SCAN run on FeS4Ta [P-6m2, #187], +4.5% biaxial strain in the (0001) plane finished: density of states within about 0.2 eV of the Fermi level = 0.521 states/eV per atom, spin polarisation near the Fermi level = -41.32 %, largest spin moment on one atom = 2.453 μB
GFN1-xTB (tight binding) run on HfO8Ti3 [C2/m, #12], -2% biaxial strain in the (100) plane finished: hole mass (harmonic mean over directions) = 0.836 m_e, energy relative to the unstrained cell = 5.708 meV/atom, mean in-plane stress, positive in tension = -4.695 GPa
PBEsol run on HfSnTe8Zr2 [P2/m, #10] finished: density of states within about 0.4 eV of the Fermi level = 0.421 states/eV per atom
PBEsol run on AlInO3 [R3, #146], -1.5% biaxial strain in the (0001) plane finished: lattice constant a = 5.016 Å, lattice constant c = 15.13 Å, density = 5.736 g/cm³, mean distance to the nearest neighbour = 1.935 Å, shortest distance from Al to its first shell of neighbours = 1.866 Å, longest distance from Al to its first shell of neighbours = 1.988 Å
rev-vdW-DF2 run on Hf2S3Se3Zr [P3m1, #156], +1.5% biaxial strain in the (0001) plane, other dimensions held finished: mean electron effective mass = 0.48 electron masses
PBE run on L10 AgAu [P4/mmm, #123], +1.5% uniaxial strain along [100] finished: lowest optical phonon at the zone centre (negative if imaginary) = 90.73 cm⁻¹
PBEsol run on C8Rb [P6/mmm, #191], -2% biaxial strain in the (0001) plane (remark: doubtful) finished: lattice constant c = 5.658 Å
WC run on AgPt [P-6m2, #187], +2.25% uniaxial strain along [0001], other dimensions held finished: density of states within about 0.2 eV of the Fermi level = 0.404 states/eV per atom, mean Fermi velocity = 8.606 10⁵ m/s, energy relative to the unstrained cell = 6.012 meV/atom, uniaxial stress, positive in tension = 5.873 GPa